{"compound": "La3GaO", "space_group": "R-3m", "system": "N_O, site fraction 1/7", "method": "LDA", "remark": "doubtful: it includes the strain energy of another functional's geometry", "substitution energy E_sub [eV]": 2.7}
{"compound": "Au3Sb2", "space_group": "P2_1/c", "system": "Ga_Au (6-fold site), site fraction 1/18", "method": "r2SCAN", "substitution energy E_sub [eV]": -0.2}
{"compound": "ZrIr2In", "space_group": "I4/mmm", "system": "Sn_In, site fraction 1/8", "method": "PBEsol", "substitution energy E_sub [eV]": -0.2}
{"compound": "PtNi2Si3", "space_group": "R3m", "system": "Sn_Si (site 1 of 3), site fraction 1/12", "method": "PET-OMAD-S (machine-learned potential)", "substitution energy E_sub [eV]": 0.4}
{"compound": "La2AgSi3", "space_group": "Fmmm", "system": "Lu substituting for La (next to 4 Ag and 8 Si), 1 in 8", "method": "PBEsol", "substitution energy E_sub [eV]": 0.7}
{"compound": "PtCoO2", "space_group": "R-3m", "system": "Mn_Co, site fraction 1/7", "method": "PBEsol", "remark": "doubtful", "substitution energy E_sub [eV]": -0.9}
{"compound": "Zn4SSe3", "space_group": "P-4m2", "system": "Cd_Zn (next to 4 Se), site fraction 1/16", "method": "LDA", "remark": "doubtful: it includes the strain energy of another functional's geometry", "substitution energy E_sub [eV]": 0.4}
{"compound": "V2Se3", "space_group": "P2_1/m", "system": "P_Se (3-fold site), site fraction 1/18", "method": "PBEsol", "substitution energy E_sub [eV]": 0.8}
{"compound": "Pt4CuAl3", "space_group": "C2/m", "system": "Ga_Al (next to 4 Al and 8 Pt), site fraction 1/12", "method": "HSE06", "substitution energy E_sub [eV]": 1.0}
{"compound": "Ba3CaGe2O8", "space_group": "P-3m1", "system": "Cl_O (2-fold site), site fraction 1/16", "method": "PBEsol", "substitution energy E_sub [eV]": 3.6}
{"compound": "Y4SiAs2Se", "space_group": "I-4m2", "system": "Sb_As (site 2 of 2), site fraction 1/8", "method": "r2SCAN", "substitution energy E_sub [eV]": 1.2}
{"compound": "D022 NbAl3", "system": "Pt_Nb, site fraction 1/9", "method": "SCAN+rVV10", "remark": "doubtful: it includes the strain energy of another functional's geometry", "substitution energy E_sub [eV]": 0.1}
{"compound": "Heusler MnCo2Sn", "system": "Na_Sn, site fraction 1/8", "method": "PBEsol", "substitution energy E_sub [eV]": 3.6}
{"compound": "A15 Mo3Ge", "space_group": "Pm-3n", "system": "Pt_Mo, site fraction 1/24", "method": "PET-OMat-S (machine-learned potential)", "substitution energy E_sub [eV]": 1.1}
{"compound": "Ba2Sr3InGa5", "space_group": "P-6m2", "system": "La_Sr (14-fold site), site fraction 1/12", "method": "HSE06", "substitution energy E_sub [eV]": -0.5}
{"compound": "La2Zn6Ge3", "space_group": "P-62m", "system": "In_Zn (7-fold site), site fraction 1/18", "method": "PBEsol", "substitution energy E_sub [eV]": 0.5}
{"compound": "BiSbAs2", "space_group": "R3m", "system": "Mg_Sb, site fraction 1/7", "method": "rVV10", "substitution energy E_sub [eV]": -0.5}
{"compound": "Ru3CoAgAl5", "space_group": "Cm", "system": "Ni substituting for Ru (next to 1 Ag, 7 Al, 2 Co and 4 Ru), 1 in 9", "method": "PBEsol", "substitution energy E_sub [eV]": 0.5}
{"compound": "InGa3PAs3", "space_group": "P1", "system": "Sb_As (next to 2 Ga and 2 In), site fraction 1/12", "method": "MS1", "remark": "doubtful: it includes the strain energy of another functional's geometry", "substitution energy E_sub [eV]": 0.8}
{"compound": "monoclinic AlNbO4", "system": "Ta_Al, site fraction 1/6", "method": "r2SCAN", "remark": "doubtful", "substitution energy E_sub [eV]": 2.5}
{"compound": "Ca2Ir2O7", "space_group": "I4_1/amd", "system": "S_O (next to 2 Ir), site fraction 1/28", "method": "PBEsol", "substitution energy E_sub [eV]": 2.6}
{"compound": "In3Au4Sb3Bi2", "space_group": "Cm", "system": "Pb_Bi (next to 4 Au and 6 Sb), site fraction 1/6", "method": "PBEsol", "substitution energy E_sub [eV]": -0.1}
{"compound": "Pd2Au5Ag", "space_group": "Pbam", "system": "Cu substituting for Ag, 1 in 4", "method": "r2SCAN", "substitution energy E_sub [eV]": 0.1}
{"compound": "TiPdPb", "space_group": "F-43m", "system": "Ga substituting for Pb, 1 in 8", "method": "OFR2", "remark": "doubtful: it includes the strain energy of another functional's geometry", "substitution energy E_sub [eV]": -0.3}